DFT results

- Sc4AuCu2Ga [R-3m]: r2SCAN bulk modulus 99 GPa
- C8H6N2O2Te4 [P-1]: HSE06+D3(BJ) density of states within about 0.4 eV of the Fermi level 0.064 states/eV per atom